GaAl3As4 (P3m1), (01-16) surface by DFT-r2SCAN -> surface energy per unit area 0.91 J/m2